When Sc<sub>2</sub>PSb in #194 (on the lattice of Sc2PBi) is calculated with PBEsol, the incompressibility is 74 GPa.

When MnCd<sub>2</sub> in #123 (on the lattice of MnAl2) is calculated with PET-OMat-S (machine-learned potential), the incompressibility is 279 GPa.

When C4H20B4Cl2N2O6 in P-1 (at 3 GPa) is calculated with rVV10, the incompressibility is 34 GPa.

When Ag<sub>8</sub>Zr in #139 is calculated with PBEsol, the incompressibility is 118 GPa.

When TaNb<sub>4</sub>W<sub>5</sub> in #123 is calculated with PET-MAD-S 1.6 (machine-learned potential), the incompressibility is 166 GPa.

We ran r²SCAN on Zr<sub>3</sub>AlSe in #63 (on the lattice of Zr3AlS) and found that its incompressibility is 143 GPa.

When Pt<sub>2</sub>Cu<sub>3</sub> in #139 is calculated with PET-MAD-S 1.6 (machine-learned potential), the incompressibility is 180 GPa.

We ran SevenNet-0+D3(BJ) (machine-learned potential) on Cs<sub>3</sub>RbSe<sub>2</sub> in #69 and found that its incompressibility is 14 GPa.

We ran EAM (force field) on MgZrPd2 in P63/mmc (remark: doubtful: it relaxed to a cell whose proportions differ from the given one's by over 8%) and found that its incompressibility is 119 GPa.

We ran HSE06 on AuTl in Pnma and found that its incompressibility is 44 GPa.

We ran rVV10 on C<sub>14</sub>H<sub>14</sub>N<sub>4</sub>Se<sub>4</sub> in #2 and found that its incompressibility is 17 GPa.

We ran MACE-MPA-0 (machine-learned potential) on MnFeNi<sub>4</sub>Ga<sub>2</sub> in #123 and found that its incompressibility is 160 GPa.

We ran PET-OMat-S (machine-learned potential) on Ta<sub>2</sub>Mo<sub>4</sub>C<sub>3</sub> in #8 and found that its incompressibility is 249 GPa.

When Si<sub>2</sub>CP<sub>4</sub> in #41 is calculated with PET-OMat-S (machine-learned potential), the incompressibility is 26 GPa.

We ran HSE06 on InGaAl5N7 in R3m and found that its incompressibility is 197 GPa.

When CrPt<sub>4</sub>NiP in #123 is calculated with PET-OMat-S (machine-learned potential), the incompressibility is 188 GPa.

We ran PBEsol on CsRbLa<sub>2</sub>O<sub>4</sub> in #187 and found that its incompressibility is 71 GPa.

We ran HSE06 on SrY<sub>2</sub>Te<sub>4</sub> in #10 and found that its incompressibility is 32 GPa.

When Li<sub>7</sub>Pt<sub>2</sub> in #162 is calculated with PBEsol, the incompressibility is 39 GPa.

When HfZrAl in #194 is calculated with BEEF-vdW, the incompressibility is 110 GPa.

We ran PET-OMat-S (machine-learned potential) on Ru<sub>4</sub>Ni in #71 and found that its incompressibility is 270 GPa.

When Ag<sub>7</sub>Ga in #69 is calculated with r²SCAN, the incompressibility is 102 GPa.

We ran r²SCAN on La<sub>2</sub>GaTe in #63 and found that its incompressibility is 55 GPa.

We ran rev-vdW-DF2 on PdS<sub>6</sub>Br<sub>2</sub> in #2 and found that its incompressibility is 21 GPa.